Crystal & System & Functional & Remark & ¹⁷O C_Q [MHz] \\
\hline
amorphous InGaZnO4 (cooled at 3 K/ps) & O atom (bonded to 1 In, 1 Ga and 1 Zn; 2.67 Å from the defect) at interstitial H (charge +1; as a hydroxyl; nearest metals Zn at 2.3 Å, Ga at 2.4 Å, In at 2.5 Å, In at 2.8 Å and Zn at 3.0 Å) & LAK on r2SCAN geometries & such values missed their lab check; a learned potential made the glass; includes a lasting rearrangement of the glass; the sign means little, as η is near 1 & -3.53 \\